First-principles data

Crystal, Symmetry, Case, lab value, Theory, Remark, Result
GeSSe, -, "sheet, in-plane uniaxial ε = -1.2%, ⊥ shortest lattice translation", -, DFT (PBE), -, lowest optical phonon frequency at Γ (imaginary shown as negative) 121.3 cm⁻¹
SnZrSr₂O₆, I4/m, +0.75% biaxial strain parallel to (001), -, DFT (r2SCAN), -, average electron effective mass 0.53 mₑ
manganese monoxide (MnO), R-3m, -, "ordered moment = 4.7 μB (NaCl type, rhombohedrally distorted, for Mn)", PBEsol+U, -, largest on-site spin moment 4.625 μ_B
LiNb, Pm-3m, -, -, DFT-LDA, -, DOS within ~0.2 eV of E_F 0.641 states/eV per atom; avg. Fermi velocity v_F 5.013 10⁵ m/s
ordered Hf₀.₅Ti₀.₅N, P4/mmm, +3% biaxial strain parallel to (001), -, LAK, doubtful, strain energy E_s 33.21 meV/atom
HfWS₂Te₂, P-6m2, -, -, PBE+D3(BJ), -, DOS within ~0.2 eV of E_F 0.470 states/eV per atom
ordered In₀.₅Ga₀.₅S, -, "sheet, +1% uniaxial strain along the shortest lattice vector", -, CHGNet 0.3.0 (machine-learned potential), -, strain energy E_s 0.298 meV/atom; 2D uniaxial stress σ (positive in tension) 0.323 N/m
Rh₃NdC, Pm-3m, -1.5% biaxial strain parallel to (001), -, DFT (PBEsol), -, strain energy E_s 6.798 meV/atom; direction-averaged in-plane stress σ_ip (positive for tension) -5.075 GPa